First-principles data

Compound  Space group  Theory  Average volume per atom [Å³ per atom]
Hf2SnC MAX phase  P63/mmc  DFT-PBEsol  16.9